With DFT (PBEsol), we obtain for ordered W₀.₅Mo₀.₅Si₀.₅Ge₁.₅ (Cm) ([100] axis strained uniaxially by +1%) (remark: without LO-TO splitting) a highest optical phonon frequency at Γ of 345 cm-1.

Calculations on Ga1 In1 O3 (Pcca) with r²SCAN+D3(BJ)-ATM (remark: without LO-TO splitting) yield a highest optical phonon frequency at Γ of 829 cm-1.

Calculations on AgGaGe5 (P4/mmm) with HSE06 hybrid DFT (remark: without LO-TO splitting) yield a highest optical phonon frequency at Γ of 158 cm-1.

With PET-OMat-S (machine-learned potential), we obtain for NaLiBe2Bi2 (P-3m1) (remark: without LO-TO splitting) a highest optical phonon frequency at Γ of 408 cm-1.

Calculations on As4 Ga3 In4 N3 (R3m) with PET-OMAD-S (machine-learned potential) (remark: without LO-TO splitting) yield a highest optical phonon frequency at Γ of 599 cm-1.

With DFT (PBEsol), we obtain for corundum V₂O₃ (under biaxial strain of +2% in the (11-20) plane, other dimensions fixed) (remark: without LO-TO splitting) a highest optical phonon frequency at Γ of 582 cm-1.

With PET-MAD-S 1.6 (machine-learned potential), we obtain for F1 I1 Rb1 (I4/mmm) (lattice parameters set to CsIF values) (remark: without LO-TO splitting) a highest optical phonon frequency at Γ of 262 cm-1.

With PET-OMAD-S (machine-learned potential), we obtain for In1 Lu1 S2 (R3m) (remark: without LO-TO splitting) a highest optical phonon frequency at Γ of 295 cm-1.

Calculations on CsVOBrCl3 (P1) (+2% biaxial strain in the (100) plane, other dimensions held) with DFT (PBEsol) (remark: without LO-TO splitting) yield a highest optical phonon frequency at Γ of 1046 cm-1.

Calculations on CH₄ (I-43m) (at p = 1.5 GPa) with PBEsol+D3(BJ) (remark: without LO-TO splitting) yield a highest optical phonon frequency at Γ of 3088 cm-1.

Calculations on Cd6 Se3 Te4 Zn1 (R3m) with r2SCAN meta-GGA (remark: without LO-TO splitting) yield a highest optical phonon frequency at Γ of 216 cm-1.

Calculations on Ca4 Pt1 (Pm-3m) with r2SCAN meta-GGA (remark: without LO-TO splitting) yield a highest optical phonon frequency at Γ of 216 cm-1.

Calculations on La2InCd (P4/mmm) with r2SCAN meta-GGA (remark: without LO-TO splitting) yield a highest optical phonon frequency at Γ of 102 cm-1.

Calculations on Al3 As1 P2 (P3m1) (at p = 1 GPa) with DFT (PBEsol) (remark: without LO-TO splitting) yield a highest optical phonon frequency at Γ of 441 cm-1.

With DFT (PBEsol), we obtain for Au1 Co2 Fe2 Ti1 (Imm2) (under biaxial strain of +2% in the (001) plane, other dimensions fixed) (remark: doubtful; without LO-TO splitting) a highest optical phonon frequency at Γ of 333 cm-1.

With HSE06 hybrid DFT, we obtain for ordered In₀.₈Al₀.₂P₀.₂As₀.₈ (R3m) ([11-20] axis strained uniaxially by -3%) (remark: without LO-TO splitting) a highest optical phonon frequency at Γ of 368 cm-1.